DFT results

With r²SCAN+rVV10, we obtain for HgTi3B2F2 (P3m1, #156) a formation energy from the elements of -1.61 eV per atom.

Calculations on GaGdLi2Se4 (I-42m, #121) with r²SCAN+rVV10 yield a formation energy from the elements of -1.38 eV per atom.

Calculations on Fe2Ba3O7 (P3m1, #156) with r²SCAN+U yield a formation energy from the elements of -2.22 eV per atom.

Calculations on Ac2ZnHfO6 (I4/m) with r²SCAN yield a formation energy from the elements of -3.32 eV per atom.

Calculations on VCr2Se3 (P6_3/mcm, #193) with r²SCAN yield a formation energy from the elements of -0.79 eV per atom.

With r²SCAN+rVV10, we obtain for As4Te3 (R-3m, #166) a formation energy from the elements of 0.05 eV per atom.

With r²SCAN+D3, we obtain for BiSeCl (Pnma) a formation energy from the elements of -0.81 eV per atom.

Calculations on K3SbSe3 (P2_13, #198) with r²SCAN+rVV10 yield a formation energy from the elements of -1.13 eV per atom.

Calculations on AlLiNa2F6 (Fm-3m, #225) with r²SCAN yield a formation energy from the elements of -3.41 eV per atom.

Calculations on BaK2SiO4 (Pmn2_1, #31) with r²SCAN yield a formation energy from the elements of -2.65 eV per atom.

With r²SCAN, we obtain for Cr2LiB3 (P6_3/mmc, #194) a formation energy from the elements of 0.06 eV per atom.

Calculations on Co3W2Nb2 (P6/mmm, #191) with r²SCAN yield a formation energy from the elements of 0.00 eV per atom.

With r²SCAN+U, we obtain for MnH2CPO6 (C2/m, #12) a formation energy from the elements of -1.81 eV per atom.

With r²SCAN, we obtain for Al7Pd2Ce (Cmmm, #65) a formation energy from the elements of -0.53 eV per atom.

With r²SCANh, we obtain for chalcopyrite BeSiAs2 a formation energy from the elements of -0.31 eV per atom.

With GGA-PBE, we obtain for CrGaS3 (C2/m, #12) a formation energy from the elements of -0.66 eV per atom.

Calculations on Ni2In-type CoMnSi (P6_3/mmc, #194) with GGA-PBE yield a formation energy from the elements of -0.40 eV per atom.

Calculations on BaGaGe5 (Cm) with r²SCAN yield a formation energy from the elements of -0.19 eV per atom.

Calculations on TiCrF6 (P-1, #2) with r²SCAN+U yield a formation energy from the elements of -3.37 eV per atom.

With r²SCAN+rVV10, we obtain for SnPbTe2 (R-3m, #166) a formation energy from the elements of -0.38 eV per atom.

Calculations on Ni2La2O5 (Cmmm, #65) with r²SCAN+U yield a formation energy from the elements of -2.53 eV per atom.

Calculations on double perovskite ReBa2LiO6 (Fm-3m, #225) with r²SCANh yield a formation energy from the elements of -2.57 eV per atom.

With r²SCAN, we obtain for PrAuPb (P63/mmc) a formation energy from the elements of -0.71 eV per atom.

Calculations on potassium hexachloromolybdate(IV) (C2/m, #12) with r²SCAN+U+rVV10 yield a formation energy from the elements of -1.67 eV per atom. Experiment gives K2MoCl6 (Fm-3m) a formation enthalpy of -1475 kJ/mol (single crystal, 298 K).